1. Li2TlAsI6, (11-20) film, about 11 Å thick (on the ordered crystal's own axes), with Cl for the outermost I: PBEsol (remark: doubtful: a label or description may not fit the structure that was computed) conduction band minimum below the vacuum level 4.4 eV
2. tetragonal GaSb (P42/mnm, No. 136), (001) face, 4.3 Å film: PBEsol conduction band minimum below the vacuum level 4.0 eV; vs experiment: GaSb (zincblende, F-43m): electron affinity 4.03 eV (298 K)